Computed values

infinite-layer SrCuO2 [P4/mmm], Pb substituting for Sr, 1 in 8
functional: PBEsol+DMFT
maximum long-time d-shell magnetic moment in the paramagnetic phase: 0.154 Bohr magnetons
max. instantaneous d moment: 0.753 Bohr magnetons

TiMoGe2Si2 [F222]
functional: PBEsol+DMFT
maximum long-time d-shell magnetic moment in the paramagnetic phase: 0.125 Bohr magnetons
max. instantaneous d moment: 1.724 Bohr magnetons
mass enhancement factor: 1.099

Mg₂RuGa(101̄0) surface [P6₃/mmc], 3.7 Å thick
functional: PBEsol+DMFT
maximum long-time d-shell magnetic moment in the paramagnetic phase: 0.069 Bohr magnetons
max. instantaneous d moment: 1.312 Bohr magnetons
mass enhancement factor: 1.107

Ru₂Al₃ [I4/mmm]
functional: PBEsol+DMFT
maximum long-time d-shell magnetic moment in the paramagnetic phase: 0.000 Bohr magnetons
max. instantaneous d moment: 1.364 Bohr magnetons

In₃Se₄ [R3̄m], substitutional Ni impurity at the In site (3-fold site), 1 out of 12
functional: PBEsol+DMFT
maximum long-time d-shell magnetic moment in the paramagnetic phase: 0.839 Bohr magnetons
max. instantaneous d moment: 1.161 Bohr magnetons

VMoCu₁₀ [C2/m]
functional: PBEsol+DMFT
maximum long-time d-shell magnetic moment in the paramagnetic phase: 2.701 Bohr magnetons
max. instantaneous d moment: 3.065 Bohr magnetons

NbVO₄ [Pmc2₁]
functional: PBEsol+DMFT
maximum long-time d-shell magnetic moment in the paramagnetic phase: 1.933 Bohr magnetons
max. instantaneous d moment: 2.151 Bohr magnetons

FeIrGa [P6̄2m], neutral Fe vacancy, 27-atom supercell
functional: PBEsol+DMFT
maximum long-time d-shell magnetic moment in the paramagnetic phase: 2.648 Bohr magnetons
max. instantaneous d moment: 2.838 Bohr magnetons

Co₄Pt₅Cu [P4/mmm], substitutional Fe impurity at the Co site (site 2 of 2), 12.5% Fe doping
functional: PBEsol+DMFT
maximum long-time d-shell magnetic moment in the paramagnetic phase: 2.785 Bohr magnetons
max. instantaneous d moment: 2.965 Bohr magnetons

WCoPt₂(100) surface [I4/mmm], 7.5 Å thick
functional: PBEsol+DMFT
maximum long-time d-shell magnetic moment in the paramagnetic phase: 1.345 Bohr magnetons
max. instantaneous d moment: 1.798 Bohr magnetons
mass enhancement factor: 2.015

2H-BaNiO3 [P63/mmc], V substituting for Ni, 1 in 6
functional: PBEsol+DMFT
maximum long-time d-shell magnetic moment in the paramagnetic phase: 0.464 Bohr magnetons
max. instantaneous d moment: 1.396 Bohr magnetons

Y₂Cu₂Te [P6̄m2], substitutional Mn impurity at the Cu site (site 2 of 2), 25% Mn doping
functional: PBEsol+DMFT
maximum long-time d-shell magnetic moment in the paramagnetic phase: 3.223 Bohr magnetons
max. instantaneous d moment: 3.434 Bohr magnetons

Zr4VCN4 [P1], neutral Zr vacancy (site 1 of 4), 30-atom cell
functional: PBEsol+DMFT
maximum long-time d-shell magnetic moment in the paramagnetic phase: 0.374 Bohr magnetons
max. instantaneous d moment: 1.843 Bohr magnetons

β-RbCrCl₃
functional: PBEsol+DMFT
remark: not the ground state
maximum long-time d-shell magnetic moment in the paramagnetic phase: 3.945 Bohr magnetons
max. instantaneous d moment: 3.997 Bohr magnetons

Mn₂Co₃Ni₃ [P4mm]
functional: PBEsol+DMFT
maximum long-time d-shell magnetic moment in the paramagnetic phase: 3.336 Bohr magnetons
max. instantaneous d moment: 3.546 Bohr magnetons

CuAsO₄ [I4̄], substitutional Zn impurity at the Cu site, 1 out of 4
functional: PBEsol+DMFT
maximum long-time d-shell magnetic moment in the paramagnetic phase: 0.028 Bohr magnetons
max. instantaneous d moment: 0.825 Bohr magnetons